| compound | space group | theory | result |
|---|---|---|---|
| Cs2KBP2 | C2/m | r2SCAN+rVV10 | field gradient Vzz (K) -1.20 ×10²¹ V/m²; field gradient's asymmetry (K) 0.88; quadrupole coupling size (K) 1.75 MHz; highest NQR line (K) 0.982 MHz |
| Rb4SiTe4 | P42/nmc | r2SCAN+rVV10 | field gradient Vzz (Te) 53.3 ×10²¹ V/m²; field gradient's asymmetry (Te) 0.20 |